DFT results

Calculations on an O atom (bonded to 2 In and 2 Zn; 2.86 Å from the defect) at interstitial H (charge -1; as H on metal; nearest metals In at 1.9 Å, In at 2.0 Å, Zn at 2.2 Å, Ga at 3.2 Å and Zn at 3.3 Å) in amorphous InGaZnO4 of low density (5.53 g/cm³) with LAK on r2SCAN geometries (remark: such values missed their lab check; a learned potential made the glass; usually not the lowest form at this charge) yield a ¹⁷O QCC (C_Q) of 2.00 MHz.